DFT results

Task: estimate the HSE06 result for a Zn substitutional on Ag in cubic Ag<sub>2</sub>InSc (Fm-3m) (1-in-16 replacement).
Answer: substitution energy 0.0 eV

Q: What does HSE06 give for the rhombohedral AuIn<sub>8</sub>Pd<sub>6</sub> (10-11) surface (R-3) (12.5 Å thick film)?
A: The electron work function is 4.3 eV.

Task: estimate the HSE06 result for a Cu substitutional on Ag in orthorhombic AgMnSe<sub>4</sub>Sn (Imma) (1-in-4 replacement).
Answer: cell spin magnetic moment 15 Bohr magnetons and maximum spin magnetic moment on a single atom 3.964 Bohr magnetons

Q: What does LDA give for the tetragonal IrNi<sub>3</sub> (110) surface (P4/mmm) (5.5 Å thick film)?
A: The electron work function is 5.0 eV.

Q: What does EV93 give for the monoclinic As<sub>3</sub>Ba (010) surface (P2<sub>1</sub>/c) (3.9 Å thick film)?
A: The electron work function is 3.5 eV.

Q: What does r2SCAN+rVV10 give for a sheet of Ni2Al2Se5 (P-3m1) (1 layer) (remark: not the ground state; doubtful)?
A: The formation energy is -0.6 eV atom⁻¹.

Task: estimate the r2SCAN+rVV10 result for a neutral O vacancy defect (next to 1 Mo) in tetragonal MoO<sub>10</sub>TiV<sub>2</sub> (P4) (28-atom host supercell).
Answer: cell spin magnetic moment 2 Bohr magnetons

Q: What does r2SCAN give for a neutral C interstitial in Zr8NO3 (C2/m) (36-atom cell)?
A: The greatest distance moved by any host atom is 0.152 Å.

Q: What does PET-OMAD-S (machine-learned potential) give for an Al substitutional on Cu in orthorhombic Ba<sub>2</sub>CuO<sub>3</sub> (Immm) (1-in-5 replacement)?
A: The substitution energy is -3.7 eV.

Task: estimate the r2SCAN result for rhombohedral ordered InAs<sub>0.2</sub>Sb<sub>0.8</sub> (R-3m).
Answer: N(E) within ~0.2 eV of E<sub>F</sub> 0.572 states/eV per atom

Task: estimate the HSE06+D3(BJ) result for trigonal HfSSe<sub>7</sub>Sn<sub>3</sub> (P3m1).
Answer: theoretical widest gap in the density of states around E<sub>F</sub> 1.192 eV and theoretical energy gap between occupied and unoccupied states 1.192 eV

Task: estimate the MGGAC result for triclinic ordered Sn<sub>0.25</sub>Ge<sub>0.625</sub>Si<sub>0.125</sub> (P1).
Answer: theoretical bandgap 0.2 eV

Q: What does mBEEF give for a (10-10) film of Co3AuSn2 (about 11 Å thick (on the ordered crystal's own axes))?
A: The theoretical bandgap is 0.0 eV.

Task: estimate the HSE12s result for the tetragonal Ga<sub>2</sub>Rh<sub>3</sub>V (110) surface (P4/mmm) (4.0 Å thick film).
Answer: theoretical bandgap 0.0 eV

Q: What does r2SCAN+SOC give for hexagonal Ag<sub>4</sub>BaMg<sub>6</sub> (P-6m2)?
A: The N(E) within ~0.4 eV of E<sub>F</sub> is 0.514 states/eV per atom.

Q: What does r2SCAN give for the tetragonal As<sub>2</sub>Ni<sub>4</sub>Yb (001) surface (P4<sub>2</sub>/mnm) (3.7 Å thick film)?
A: The average nearest-neighbor distance is 2.342 Å, the z<sub>max</sub> − z<sub>min</sub> of the slab's atomic positions is 2.423 Å and the min. internuclear distance is 2.264 Å.

Q: What does HSE06 give for cubic BRu<sub>3</sub>Ta (Pm-3m)?
A: The N(E) within ~0.4 eV of E<sub>F</sub> is 0.201 states/eV per atom.

Task: estimate the PBEsol result for a neutral Ta-on-Nb antisite defect (6-fold site) in monoclinic C<sub>4</sub>Nb<sub>3</sub>Ta<sub>2</sub> (C2/m) (27-atom host supercell).
Answer: N(E) within ~0.4 eV of E<sub>F</sub> 0.325 states/eV per atom

Task: estimate the PBEsol result for a Ru substitutional on Li in lithium niobite (LiNbO<sub>2</sub>) (1-in-8 replacement) (remark: doubtful: the cell isn't fully relaxed).
Answer: cell spin magnetic moment 1 Bohr magnetons and maximum spin magnetic moment on a single atom 0.614 Bohr magnetons

Task: estimate the r2SCAN result for a Hg substitutional on Ag in monoclinic AgBrH<sub>3</sub>N (P2<sub>1</sub>/m) (1-in-8 replacement).
Answer: a 4.284 Å, b 5.851 Å, c-axis lattice parameter 6.920 Å, d<sub>avg</sub> (doped site to nearest atom) 2.433 Å and relative variation of the volume per atom 1.792 %

Q: What does HSE06 give for the orthorhombic InPRh<sub>2</sub> (100) surface (Pmmn) (5.3 Å thick film) (remark: doubtful: it includes the strain energy of another functional's geometry)?
A: The γ<sub>surf</sub> is 1.5 J m-2.

Task: estimate the SCAN+rVV10 result for the (110) surface of LaNbO4 (Cmc21) (7.6 Å film).
Answer: CBM depth below vacuum 2.0 eV

Q: What does HSE06 give for tetragonal Au<sub>4</sub>RuSc<sub>5</sub> (P4/mmm)?
A: The N(E) within ~0.4 eV of E<sub>F</sub> is 0.473 states/eV per atom.

Task: estimate the PET-OMAD-S (machine-learned potential) result for orthorhombic As<sub>3</sub>PSc<sub>2</sub>Ti<sub>6</sub> (Amm2).
Answer: cell volume per atom 16 Å^3/atom